crystal & space group & theory & linewidth of each of the two Ce(III) emission sub-bands at room temperature [meV] \\
\hline
perovskite LaLuO₃ & - & a calculation of Ce³⁺'s light (r2SCAN+U ΔSCF and a learned potential's force constants) & 305 \\
SrAlSiN3 & Pmc21 & a calculation of Ce³⁺'s light (r2SCAN+U ΔSCF and a learned potential's force constants) & 268 \\
orthorhombic LaScO₃ & - & a calculation of Ce³⁺'s light (r2SCAN+U ΔSCF and a learned potential's force constants) & 310 \\